First-principles data

With PBEsol+U+D3(BJ)-ATM, we obtain for neutral interstitial H in BaUSi<sub>2</sub>O<sub>8</sub> (space group Cmcm, No. 63) (24-atom simulation cell) (remark: doubtful: differences from other cells or methods may come from unequal k-meshes, smearings or other settings) a maximum spin magnetic moment on a single atom of 0.602 μB.
With EV93, we obtain for ZnMnAsO (space group P4mm, No. 99) a maximum spin magnetic moment on a single atom of 3.990 μB.
With HSE06 hybrid DFT, we obtain for the (11-20) surface of NaLiCuF6 (space group P312) (10.1 Å film) a maximum spin magnetic moment on a single atom of 1.290 μB.
With DFT (PBEsol), we obtain for BaRhBiO6 (space group P312) a maximum spin magnetic moment on a single atom of 0.901 μB.
Calculations on Gd<sub>2</sub>OS<sub>2</sub>(0 1 0) (space group P2<sub>1</sub>/c, No. 14) (10.4 Å thick film) with r2SCAN meta-GGA yield a maximum spin magnetic moment on a single atom of 6.929 μB.
Calculations on a neutral V vacancy in K2BaMnV2O8 (space group P-3m1) (28-atom cell) with r²SCAN+rVV10 (remark: doubtful: the result may have an error that comes from the set-up or the analysis) yield a maximum spin magnetic moment on a single atom of 2.895 μB.
Calculations on Y replacing W (site 2 of 2) in monoclinic WO<sub>3</sub> (space group P2<sub>1</sub>/c, No. 14) (site fraction 1/8) with r2SCAN meta-GGA yield a maximum spin magnetic moment on a single atom of 0.663 μB.
Calculations on a neutral Cl vacancy (site 4 of 6) in MoNCl3 (space group P-1) (40-atom cell) with r²SCAN+rVV10 (remark: doubtful: the result may have an error that comes from the set-up or the analysis) yield a maximum spin magnetic moment on a single atom of 0.318 μB.
With DFT (PBEsol), we obtain for Chevrel-phase NpMo<sub>6</sub>Se<sub>8</sub> (space group R-3, No. 148) a maximum spin magnetic moment on a single atom of 3.497 μB.
With r2SCAN meta-GGA, we obtain for Y replacing Ca in Ca<sub>2</sub>Al<sub>2</sub>O<sub>5</sub> (space group Ima2, No. 46) (site fraction 1/8) (remark: doubtful: the result may have an error that comes from the set-up or the analysis) a maximum spin magnetic moment on a single atom of 0.065 μB.
With MS-PBEl, we obtain for Ga<sub>14</sub>Se<sub>7</sub>BiTe<sub>13</sub> (space group P1, No. 1) (remark: doubtful) a maximum spin magnetic moment on a single atom of 0.037 μB.
Calculations on MgV<sub>2</sub>ZrO<sub>6</sub> (space group R3, No. 146) with r2SCAN meta-GGA yield a maximum spin magnetic moment on a single atom of 1.656 μB.
Calculations on Mn replacing vanadium in orthorhombic V<sub>2</sub>O<sub>5</sub> (space group Pmmn, No. 59) (site fraction 1/8) with r²SCAN+rVV10 (remark: doubtful: the result may have an error that comes from the set-up or the analysis) yield a maximum spin magnetic moment on a single atom of 1.613 μB.
With HSE06 hybrid DFT, we obtain for MgRuO<sub>4</sub> (space group I4<sub>1</sub>/a, No. 88) a maximum spin magnetic moment on a single atom of 1.180 μB.
With DFT (PBEsol), we obtain for a neutral vacancy on the S sublattice in CsFeS<sub>2</sub>O<sub>8</sub> (space group P-3, No. 147) (36-atom simulation cell) (remark: not the ground state) a maximum spin magnetic moment on a single atom of 3.915 μB.
With DFT (PBEsol), we obtain for Mo replacing As in BaMg<sub>2</sub>As<sub>2</sub>O<sub>8</sub> (space group R-3, No. 148) (site fraction 1/8) (remark: doubtful: differences from other cells or methods may come from unequal k-meshes, smearings or other settings) a maximum spin magnetic moment on a single atom of 0.435 μB.